DFT results

r2SCAN+rVV10 run on monoclinic Ag8Cd2GdLiS8Se8Sn4 (C2) finished: mass per unit volume = 5.26 g/cm^3, ΔE vs. competing phases = 68 meV atom⁻¹, cohesive energy per atom = 3.45 eV/atom
r2SCAN meta-GGA run on rhombohedral LuN2Ti (R-3m) finished: mass per unit volume = 9.29 g/cm^3, ΔE vs. competing phases = 86 meV atom⁻¹, cohesive energy per atom = 6.54 eV/atom, total density of states (TDOS) at EF = 0.34 per eV per atom
r2SCAN meta-GGA run on orthorhombic Pd4RuV3 (Pmmm) finished: mass per unit volume = 9.91 g/cm^3, ΔE vs. competing phases = 70 meV atom⁻¹, cohesive energy per atom = 4.84 eV/atom, total density of states (TDOS) at EF = 0.75 per eV per atom
r2SCAN+rVV10 run on orthorhombic OPb (Cmcm) finished: mass per unit volume = 8.15 g/cm^3, ΔE vs. competing phases = 41 meV atom⁻¹, cohesive energy per atom = 4.21 eV/atom [lab value: OPb (litharge, α, P4/nmm): density 9280 kg/m³; OPb (phase not stated): cohesive energy 662 kJ/mol (heats of formation)]
r2SCAN meta-GGA run on trigonal B12Hf4Hg2Ta3 (P-3m1) finished: mass per unit volume = 12.74 g/cm^3, cohesive energy per atom = 6.71 eV/atom, total density of states (TDOS) at EF = 0.229 per eV per atom